DFT results

| formula | case | method | remark | isotropic ⁶⁹Ga hyperfine coupling a [MHz] | axial ⁶⁹Ga hyperfine coupling b (A∥ = a + 2b) [MHz] |
|---|---|---|---|---|---|
| GaN (gallium mononitride) | Li-In pair (Li_Ga–In_Ga), charge 0, spin 1, about C1 symmetry, nucleus: Ga with 4 N at 1.93 to 1.95 Å, 3.32 Å from the atom with the most spin | DD-PBE0 on HSE06 geometries | the isotropic part lacks core polarization | -46.8 | -0.79 |